Simulation summary

Compound & System & Functional & Remark & Result \\
\hline
bare a-InGaZnO$_{4}$ surface & C atom (bonded to 3 H and N; one of 6 alike) of intact adsorbed HfCp(NMe2)3, coverage 0.86 per nm² & HSE06 ΔSCF on r²SCAN+rVV10 geometries & not checked against measurements; one small patch, and a learned potential made the glass & C 1s core-level shift relative to C bonded to 3 H and one N in gas-phase CpHf(NMe2)3 0.31 eV \\
aqueous SiF$_{3}$-OSi(OH)F$_{2}$ + HF reaction (Si–O cleavage, SiO$_{2}$ cluster model) & 3 further explicit waters, etchant at 1 mol/L, associative path & ωB97M-V/SMD//B3LYP-D4 & this method missed its lab check; the change with temperature is unreliable & activation free energy at 80 °C (largest rise from the reactants or any earlier minimum) 31.5 kJ mol⁻¹; lg(k/s⁻¹) per bond from Eyring theory at 80 °C and c(etchant) = 1 mol/L 8.2 \\
gaseous IrO & name: iridium monoxide & ωB97M-V//ωB97X-D3(BJ) & not checked against measurements; includes a large, rough spin-orbit shift; a ground state's spin is unsure & vertical electron affinity 1.89 eV; EA (adiabatic) 1.89 eV \\
zinc-blende Si$_{0.5}$Ge$_{0.5}$ & Y substitutional on Si, an ordered alloy, charge +1, atom: Ge with 3 Si at 2.40 to 2.41 Å and 1 Y at 2.86 Å, 2.9 Å from the defect & r²SCAN ΔSCF & such values missed their lab check; one k-point can split like atoms by about 0.3 eV & Ge 2p binding energy shift with respect to the pristine bulk -0.44 eV; initial-state contribution to the Ge 2p core-level shift relative to the perfect crystal -0.41 eV; final-state relaxation contribution to the Ge 2p BE shift from the perfect-lattice value -0.03 eV \\